Calculated properties

According to HSE06, neutral interstitial C in GdPd₂O₄ [I4₁/a] (28-atom cell) has a DOS near EF (about ±0.4 eV) of 0.047 states/eV per atom, a spin polarisation near the Fermi level of 56.84 % and a max. atomic spin moment ms of 6.935 μB.
According to GAM, Nb₂Cr₃Co [R3̄m] has a DOS near EF (about ±0.4 eV) of 1.399 states/eV per atom.
At the LDA level, FeCoAl [P3m1] shows a DOS near EF (about ±0.4 eV) of 0.853 states/eV per atom, a spin polarisation near the Fermi level of -2.04 % and a max. atomic spin moment ms of 2.478 μB.
At the r2SCAN level, neutral Ti on the Zr site in a sheet of Zr₂TiTe₆ (27-atom cell) (remark: doubtful) shows a DOS near EF (about ±0.4 eV) of 0.311 states/eV per atom.
At the HISS level, a Sn substitutional on Pt in A15 Cr₃Pt [Pm3̄n] (1 in 8) (remark: doubtful: the cells may differ in a second way, such as a distortion that only some of them made, so their differences needn't come from the stated change) shows a DOS near EF (about ±0.4 eV) of 0.440 states/eV per atom.
According to PBEsol, a Li substitutional on Pd in Y₂RhPd [P4/mmm] (1 in 8) has a DOS near EF (about ±0.4 eV) of 0.587 states/eV per atom.
At the r2SCAN+SOC level, Ru2NiB2 [P4/mbm] shows a DOS near EF (about ±0.4 eV) of 0.622 states/eV per atom.
At the HSE06 level, a Pb substitutional on In in CaAuIn [Pnma] (25% Pb) shows a DOS near EF (about ±0.4 eV) of 0.376 states/eV per atom.
According to HSE06, neutral Y on the Pt site in YPt₂Cu [P4/mmm] (32-atom cell) has a DOS near EF (about ±0.4 eV) of 0.243 states/eV per atom.
At the r2SCAN+SOC level, Pd₂Te₃ [R3̄] shows a DOS near EF (about ±0.4 eV) of 0.501 states/eV per atom.
According to r2SCAN, Ru₄Zn₂₃In [Cmmm] has a DOS near EF (about ±0.4 eV) of 0.349 states/eV per atom.
According to HISS, an Al substitutional on Zn in La₂PdZn [P2₁/m] (1 in 8) has a DOS near EF (about ±0.4 eV) of 0.701 states/eV per atom.
At the PBEsol level, an Ag substitutional on Ir (next to 12 Ir) in MoIr₇ [Fm3̄m] (1 in 28) shows a DOS near EF (about ±0.4 eV) of 0.808 states/eV per atom.
According to BLYP, Ti substituting for Nb in Nb3In [Pm-3n] (1 in 24) (remark: doubtful: the cells may differ in a second way, such as a distortion that only some of them made, so their differences needn't come from the stated change) has a DOS near EF (about ±0.4 eV) of 1.271 states/eV per atom.
At the BEEF-vdW level, La₃Pt₃InGaSn [Pm] shows a DOS near EF (about ±0.4 eV) of 0.609 states/eV per atom and an energy relative to the composition-weighted average of La₃Pt₃InSn₂ and La₃Pt₃InGa₂ in their Amm2 forms of 1.626 meV per atom.
At the mBEEF level, an As substitutional on Sn in RhSn₂ [I4/mcm] (25% As) shows a DOS near EF (about ±0.4 eV) of 0.435 states/eV per atom.
According to r2SCAN, PbRuO₃ [P6₃mc] has a DOS near EF (about ±0.4 eV) of 0.571 states/eV per atom.
At the r2SCAN level, Co substituting for Ni in BaNiSnGe2 [I4mm] (1 in 5) shows a DOS near EF (about ±0.4 eV) of 0.414 states/eV per atom.
According to optPBE-vdW, a neutral Cd vacancy in CdSn2Te3 [I4/mmm] (30-atom cell) has a DOS near EF (about ±0.4 eV) of 0.324 states/eV per atom.
According to HSE06, a neutral Na interstitial in NaRuBi2O6 [R3] (30-atom cell) has a DOS near EF (about ±0.4 eV) of 0.335 states/eV per atom.
According to HISS, a Zn substitutional on Si in Hf₃Si₂ [P4/mbm] (1 in 12) has a DOS near EF (about ±0.4 eV) of 0.493 states/eV per atom.
According to r2SCAN, Mo₂Cr₃Fe [R3̄m] has a DOS near EF (about ±0.4 eV) of 1.274 states/eV per atom.
At the rVV10 level, Hf2Se3Te [P3m1] shows a DOS near EF (about ±0.4 eV) of 0.214 states/eV per atom.
According to r2SCAN, a neutral missing Si atom in V₆WSi [Pm3̄] (32-atom cell) has a DOS near EF (about ±0.4 eV) of 1.018 states/eV per atom.